First-principles data

compound, system, method, remark, typical spacing between each oxygen atom and the closest other oxygen atom [angstrom], representative nearest-Si distance for O atoms [angstrom], representative nearest-Mo distance for O atoms [angstrom], typical spacing between each silicon atom and the closest other silicon atom [angstrom], representative nearest-Mo distance for Si atoms [angstrom], typical spacing between each molybdenum atom and the closest other molybdenum atom [angstrom]
amorphous Mo72Si18O10, melt-quenched, DFT-PBEsol, a learned potential made the glass, 2.57, 3.18, 2.03, 3.10, 2.46, 2.57